Calculated properties

Calculations on the (100) surface of ZrAl2Si in I4/mmm (9.6 Å film) with PET-OMat-S (machine-learned potential) yield a surface energy σ of 1.51 J/m2.

Calculations on C incorporated on the N sublattice (CN) (next to 2 Nb and 4 Zr) in Zr2TiNb2N5 in No. 107 (1 out of 25) with MACE-MPA-0 (machine-learned potential) yield a substitutional energy of 1.18 eV.

With PBEsol, we obtain for InGa3ScAlN6 in No. 146 a mean atomic volume of 12.3 Å^3/atom.

Calculations on Y3RuGa3Ge2 in No. 157 with r2SCAN yield a lattice parameter a of 6.970 Å and a lattice constant c of 4.213 Å.

With r²SCAN+rVV10, we obtain for BaCu2Al3 in No. 63 a D(E) averaged from about 0.4 eV below to about 0.4 eV above EF of 0.262 states/eV per atom.

With PBEsol, we obtain for PbGa2O4 in No. 227 a direction-averaged hole mass mh (harmonic mean) of 1.526 m_e.

Calculations on Mn2Co2Ni2Au2N in Fmmm with r2SCAN yield a D(E) averaged from about 0.4 eV below to about 0.4 eV above EF of 0.556 states/eV per atom, a spin polarization P close to the Fermi level of -27.88 % and a maximum atom-resolved spin moment of 3.469 μB.

Calculations on Li5Y3 in No. 38 with PBEsol (remark: doubtful: the cell and its end members may not have kept one structure) yield a ΔE_mix vs. P63/mmc Li and P63/mmc Y of 183.5 meV/atom.